[PBEsol] Si: the Si(001) surface with 1 B, 2 Cl and 2 H added, structure 67096c: E − E_start = 0.52 eV